Compound	Space group	Case	Method	Calculated E_gap [eV]
C2SiW	P63mc	(10-10) slab, slab thickness = 5.4 Å	PBE	0.00